Simulation summary

[r²SCAN] Ag5AsS4Cl2 [Amm2]: ε∞ (r2SCAN) = 6.42
[GGA-PBEsol] TcRh5 intermetallic [P-6m2]: electrical resistivity due to phonon scattering at 300 K along the least resistive direction = 9.22 micro-ohm cm, ρ_max/ρ_min over crystal directions = 2.32, phonon contribution to the electrical resistivity at 77 K (Ziman formula) = 1.36 micro-ohm cm, phonon-limited temperature coefficient of resistivity α (300 K) = 0.37 % per K, τ_Drude(300 K) = 9.1 fs, ħω_p (PBEsol) = 6.88 eV
[G0W0 with spin-orbit coupling] cesium sodium arsenide (Cs2NaAs7) [R3m]: calculated VBM–CBM gap = 2.23 eV
[HSE] potassium gallium phosphide (K3GaP2) [Ibam]: calculated smallest direct gap = 1.58 eV
[r2SCAN, of the electrons alone, at long wavelengths] barium hafnium oxide (Ba3Hf2O7) [I4/mmm]: refractive index = 2.040, birefringence Δn = 0.012
[r2SCAN+rVV10] Zn2(NH2)F3 [C2]: volume = 9.7 Å³/atom
[r²SCAN] magnesium zinc titanium oxide (MgZn3Ti2O8) [C2/m]: formation energy per atom = -2.57 eV/atom
[G0W0@r2SCAN] LuSBr [Pmmn], start: r²SCAN: smallest vertical quasi-particle gap at the G₀W₀ level with an r²SCAN reference = 4.62 eV, energy difference between the lowest direct and fundamental quasiparticle gaps (G₀W₀, r²SCAN starting point) = 0.00 eV
[r²SCAN] NaAlP2S6 [Fdd2]: optical permittivity ε_opt = 4.24, frequency of the lowest Γ-point optical mode = 61 cm-1, highest zone-centre phonon wavenumber with the longitudinal-optical (LO) correction = 620 cm-1, average frequency of the IR-active modes = 217 cm-1
[HSE] sodium lithium telluride (NaLiTe) [P6_3mc]: calculated VBM–CBM gap = 2.94 eV
[HSE] lithium silver sulfide (LiAgS) [F-43m]: net magnetic moment μ = 0.00 μB per atom
[r²SCAN] orthorhombic Y2TiO5 [Pnma]: volume = 13.4 Å³/atom